wurtzite AlN (P6$_{3}$mc, #186), Ir on the Al site ($\mathrm{Ir_{Al}}$), charge 0, spin 1, about C3v symmetry, nucleus: Ir with 4 N at 2.06 to 2.07 Å, part of the defect and with the most spin
functional: HSE06
remark: transition-metal guests' couplings missed their lab check; much of the isotropic part may be the PAW potential's error; the PAW potential made test molecules' isotropic parts too large; the orbital term is left out, and may be large; the isotropic part lacks core polarization; in a test radical the isotropic part was over 25% off the all-electron value
smallest-magnitude principal value of the ¹⁹³Ir hyperfine tensor: -40.5 MHz
intermediate-magnitude principal value of the ¹⁹³Ir hyperfine tensor: -40.5 MHz
principal ¹⁹³Ir hyperfine coupling constant (largest in magnitude): -104 MHz

baddeleyite-type HfO$_{2}$, W-vacancy pair ($\mathrm{W_{Hf}}$–$\mathrm{V_{O}}$), charge 0, spin 1, on the O site with 4 Hf at a mean 2.20 Å, about C1 symmetry, nucleus: Hf with 6 O at 2.02 to 2.24 Å, 3.36 Å from the atom with the most spin
functional: HSE06
N↑ − N↓ in the atom's Voronoi cell: -0.012 electrons
s-projected spin magnetization within the atom's PAW sphere: -0.001 electrons
l = 1 component of the spin population in the atom's PAW sphere: -0.001 electrons
integrated d spin density inside the atomic PAW sphere: -0.001 electrons

α-quartz SiO$_{2}$, C-Zr pair ($\mathrm{C_{O}}$–$\mathrm{Zr_{Si}}$), charge +1, spin 1/2, about C1 symmetry, nucleus: Zr with 5 O at 1.89 to 2.58 Å and 1 C at 2.13 Å, part of the defect, 2.13 Å from the atom with the most spin
functional: HSE06
remark: a lower, rearranged state exists; the isotropic part is numerically unsure by about 3 MHz; the isotropic part lacks core polarization
⁹¹Zr hyperfine interaction tensor eigenvalue closest to zero: 15.1 MHz
⁹¹Zr hyperfine interaction tensor eigenvalue of second-largest magnitude: 26.5 MHz
zirconium-91 principal hyperfine coupling (largest in magnitude): 34.4 MHz

the first transition state in the aqueous oxidation of the Si-Ge bond of SiH(OH)2-GeH3 (a cluster model of SiGe) by H2SO5, 3 further explicit waters, etchant at 1 mol/L, its parts already together, multistep oxidation; at this point: Si-O forms and 2 H transfers
functional: B3LYP-D4/C-PCM
Si(central)–Ge(leaving) bond length: 2.389 angstrom
unsigned wavenumber of the imaginary mode: 288 cm^-1
length of the partially formed Si-O bond: 2.568 angstrom
forming bond–leaving group bond angle: 81 °

amorphous oxide of Ga and Zn in the atomic ratio 1:5, O atom (bonded to 2 Ga and 2 Zn; 3.21 Å from the defect) at interstitial H (charge -1; as H on metal; nearest metals Zn at 1.6 Å, Zn at 1.7 Å, Zn at 2.5 Å, Zn at 3.0 Å and Ga at 3.0 Å)
functional: r²SCAN
remark: such values missed their lab check; a learned potential made the glass; usually not the lowest form at this charge; includes a lasting rearrangement of the glass
¹⁷O C_Q: 3.09 MHz
η$_{Q}$: 0.57

amorphous oxide of Ga and Zn in the atomic ratio 1:2, O atom (neighbours Ga at 1.87 Å (which has 4 O), Zn at 1.90 Å (4 O), Zn at 2.03 Å (4 O); 3.64 Å from the defect) at an O vacancy (charge 0; the missing O was bonded to 1 Ga and 2 Zn; nearest metals Zn at 1.3 Å, Ga at 1.6 Å, Zn at 2.2 Å, Zn at 3.4 Å and Ga at 3.4 Å), spectrum broadened by 1 eV, photon energies calibrated using the experimental ZnO peak
functional: r2SCAN with half a core hole
remark: not checked against measurements; a learned potential made the glass
O K-edge absorption intensity at the top of peak 1 of 3 (as a cross section): 1.03 Mb
O K-edge absorption cross section at the 2nd of 3 peaks: 1.15 Mb
absolute height of the 3rd of 3 oxygen K-edge absorption peaks: 0.57 Mb

EtOH adsorbed on fluorinated α-Al2O3(1-102), with 8.2 terminal F and 8.2 bridging F per nm², molecular adsorption, coverage 0.82 nm⁻²
functional: rev-vdW-DF2//r2SCAN+rVV10
remark: not checked against measurements; the surface is metastable, as it has a lower form; a bond of the surface opens
adsorbate binding energy E$_{b}$ (more negative = stronger binding): -2.11 eV

zincblende InP, Be-P pair ($\mathrm{Be_{In}}$–$\mathrm{P_{In}}$), charge +1, Cs symmetry, local vibrational mode: the 10th highest of 14 found about its light atoms, in a phonon gap
functional: r²SCAN
remark: further local modes may be missing; the cell may be too small
fraction of the mode's kinetic energy on a P atom 2.22 Å from the defect's Be atom (larger fraction of 2 such atoms): 0.30
kinetic energy fraction of the mode localized on the smaller contributor of the 2 P neighbors at 2.22 Å from the defect Be: 0.28
fractional contribution of the defect's beryllium atom to the kinetic energy of the mode: 0.12
kinetic energy fraction of the mode localized on a P neighbor at 2.29 Å from the defect Be: 0.02

protonolysis reaction SiCl(CH$_{3}$)$_{2}$(OH)(g) + H$_{2}$O(g) → SiCl(CH$_{3}$)(OH)$_{2}$(g) + CH$_{4}$(g)
functional: ωB97M-V//ωB97X-D3(BJ)
Δ$_{r}$H(298 K): -109.7 kJ mol⁻¹
free enthalpy of reaction Δ$_{r}$G at 100 °C and 1 bar: -106.0 kJ mol⁻¹
free enthalpy of reaction Δ$_{r}$G at 200 °C and 1 bar: -104.8 kJ mol⁻¹
free enthalpy of reaction Δ$_{r}$G at 300 °C and 1 bar: -103.5 kJ mol⁻¹
free enthalpy of reaction Δ$_{r}$G at 400 °C and 1 bar: -102.2 kJ mol⁻¹

anatase TiO$_{2}$, Ni on the Ti site ($\mathrm{Ni_{Ti}}$), charge +1, spin 1/2, about Cs symmetry, nucleus: Ti with 6 O at 1.87 to 2.39 Å, 2.39 Å from the atom with the most spin
functional: DD-PBE0 on HSE06 geometries
remark: not checked against measurements; a lower, rearranged state exists
C$_{Q}$(⁴⁷Ti): 32.7 MHz

hydroxylated m-ZrO$_{2}$($\bar{1}$11) at a bridging OH coverage of 4.5 nm⁻², O atom (in C4H13HfN2O; bonded to H and Hf, and to Zr of the surface) of the adsorbed product of the step O-Hf(NMe2)3* + H2O → O-Hf(NMe2)2(OH)* + HNMe2 (earlier: Hf(NMe2)4 binds at O-H and loses NMe2 as HNMe2), areal coverage of 0.75 per square nanometer
functional: PBEsol ΔSCF on r2SCAN+rVV10 geometries
remark: not checked against measurements; the product may have lower forms
O 1s binding energy shift relative to O bonded to 2 H in gas-phase H$_{2}$O: -3.06 eV

H atom transfer from adsorbed CH$_{3}$CH(CH$_{3}$)NCHCH to the Al-terminated NiAl(100) surface, leaving CH$_{3}$C(CH$_{3}$)NCHCH*
functional: harmonic transition-state theory on r2SCAN+rVV10//rev-vdW-DF2
remark: the same calculation in rev-vdW-DF2 missed its lab check on barriers
log10 of the forward rate coefficient in s⁻¹ at 200 °C: 3.8
log10 of the forward rate coefficient in s⁻¹ at 300 °C: 5.3
log10 of the forward rate coefficient in s⁻¹ at 400 °C: 6.3
log10 of the backward rate constant in site⁻¹ s⁻¹ at 300 °C and unit coverages: 6.5

AlH(CH$_{3}$)I adsorbed on Al/Cu-terminated θ-CuAl$_{2}$(101)
functional: r2SCAN+rVV10//rev-vdW-DF2
remark: the same calculation in rev-vdW-DF2 missed its lab check
adsorption energy ΔE$_{ads}$ (exothermic negative): -1.95 eV
formation energy relative to Al(s), CH$_{4}$(g), HI(g) and H$_{2}$(g): -1.78 eV

gas-phase protolysis SiH(N(CH3)2)3 + N2H4 → SiH(N(CH3)2)2(NHNH2) + HN(CH3)2
functional: transition-state theory with Eckart tunneling on PBE0-D3(BJ)//ωB97X-D3(BJ)
remark: the same calculation in ωB97M-V missed its lab check on rates
base-10 logarithm of the limiting high-pressure rate constant k$_{∞}$ in cm³ molecule⁻¹ s⁻¹ at 100 °C: -28.8
base-10 logarithm of the limiting high-pressure rate constant k$_{∞}$ in cm³ molecule⁻¹ s⁻¹ at 200 °C: -26.0
base-10 logarithm of the limiting high-pressure rate constant k$_{∞}$ in cm³ molecule⁻¹ s⁻¹ at 300 °C: -24.1
base-10 logarithm of the limiting high-pressure rate constant k$_{∞}$ in cm³ molecule⁻¹ s⁻¹ at 400 °C: -22.8

gas-phase dissociative ionization e⁻ + Cr(CO)4(PMe3) → Cr(CO)3(PMe3) + CO⁺ + 2 e⁻
functional: B2GP-PLYP-D3(BJ)//ωB97X-D3(BJ)
remark: not checked against measurements
0 K thermochemical threshold energy: 15.97 eV

Al(CH3)2 adsorbed on Al-terminated RuAl(100) precovered with 14.9 F per nm², 1.07 nm² cell
functional: RPBE//rev-vdW-DF2
remark: the same calculation in rev-vdW-DF2 missed its lab check on clean surfaces; the surface itself rearranges
formation energy relative to Al(s), CH$_{4}$(g) and H$_{2}$(g): -0.34 eV

hydroxyl-covered hexagonal La$_{2}$O$_{3}$(0001) bearing 10.0 OH groups per square nanometer, intact adsorbed HCOOH, areal coverage of 0.83 per square nanometer
functional: r2SCAN on r2SCAN+rVV10 geometries
remark: one of several forms of this termination; the surface is metastable, as it has a lower form; at best metastable, as a reacted form is lower; a bond of the surface opens
adsorbate-induced vacuum level shift relative to the adsorbate-free surface: 0.37 eV

Te diffusion along the coincidence interface of Rh(111) with Al-terminated α-Al2O3(0001), matched at 3:1 surface cells, rotated by 30°, Al2O3 strained by -2.2% and -2.2%
functional: GGA-PBEsol
remark: the same calculation in r2SCAN missed its lab check; an idealized interface; the cell's two interfaces act on each other across the thin layer
ΔE$_{sub}$ of Te relative to the most stable Te state there: 0.41 eV
relative stability of the Te_Rh–V_Rh pair (energy above the most stable Te state there): 0.00 eV

single Mo adatom on the Al_0.75Si_0.25 top layer of Al(111)
functional: transition-state theory on RPBE with r2SCAN+rVV10's prefactor
remark: not checked against measurements; the adatom is metastable, as it's lower once it enters or rearranges the surface; the added element's arrangement is assumed; the prefactor is assumed, and may be tenfold off
Γ$_{ex}$ per path for adatom exchange with a surface atom at 25 °C: 2.3e+11 s⁻¹
Γ$_{ex}$ per path for adatom exchange with a surface atom at 100 °C: 4.9e+11 s⁻¹

ScAl (Pm-3m), free-standing 3.02 nm thick (111) film, 31 atomic layers, both faces Al-terminated
functional: RPBE on rescaled r2SCAN geometries
remark: this method missed its lab check on elements' work functions
work function: 4.39 eV

clean palladium (111) surface, ordered monolayer of the carboxylic acid C11H5F17O2 (R-COOH → RCOO* + ½ H2, R = 1H,1H,2H,2H-perfluorodecyl), 3.05 molecules/nm², 1 per cell
functional: rev-vdW-DF2
remark: not checked against measurements; r2SCAN+rVV10's magnetism here may be an artefact
energy change per molecule on reaction of the gas with the uncoated surface (negative if energy is released): -0.92 eV
reaction energy per unit area relative to the uncoated surface and gas-phase molecules (negative = favorable): -2.8 eV/nm²
bare-surface work function Φ$_{0}$: 5.57 eV

the first transition state in the aqueous cleavage of the In-P bond of InCl2(H2O)-PH2 (a cluster model of InP) by acid hydrolysis with H3O⁺, 3 further explicit waters, etchant at 1 mol/L, hydrolysis; at this point: 2 H transfers
functional: ωB97M-V/SMD//B3LYP-D4
In-P Wiberg bond order (bond to the leaving group): 0.75
IAO-derived charge of the indium center: 1.16 e
IAO charge on the leaving P: -0.01 e

protonolysis reaction Si(OCH$_{3}$)$_{4}$(g) + CH$_{3}$CH$_{2}$OH(g) → Si(OCH$_{2}$CH$_{3}$)(OCH$_{3}$)$_{3}$(g) + CH$_{3}$OH(g)
functional: ωB97M-V//ωB97X-D3(BJ)
ratio of the Eckart tunneling-corrected to the uncorrected rate constant for the highest TS at 100 °C: 1.6
ratio of the Eckart tunneling-corrected to the uncorrected rate constant for the highest TS at 200 °C: 1.3
ratio of the Eckart tunneling-corrected to the uncorrected rate constant for the highest TS at 300 °C: 1.2
ratio of the Eckart tunneling-corrected to the uncorrected rate constant for the highest TS at 400 °C: 1.2

α-PbO$_{2}$-type TiO$_{2}$ with 2 In substituted for Ti and 1 O vacancy per 16 formula units, stress-free P1 structure, lowest-energy arrangement identified
functional: r2SCAN+rVV10
remark: not checked against measurements; the α-PbO2-type cell's phonons weren't tested
smallest lattice constant: 4.591 angstrom
intermediate lattice parameter: 4.967 angstrom
maximum lattice parameter: 5.544 angstrom
V/f.u.: 31.60 Å^3
max. displacement from ideal site: 0.37 angstrom